## tetragonal Nd2Dy2Bi2O8BrCl in P4mm
r²SCAN results
elastic shear modulus: 35 GPa
Young's modulus: 88 GPa

## cubic MgPdAs in F-43m
GGA-PBEsol results
elastic shear modulus: 22 GPa
Young's modulus: 62 GPa

## orthorhombic CuTe2 in Pnma
GGA-PBEsol results
elastic shear modulus: 25 GPa
Young's modulus: 66 GPa

## Rb2CuNbTe4 in Pca21
r²SCAN results
elastic shear modulus: 7 GPa
Young's modulus: 17 GPa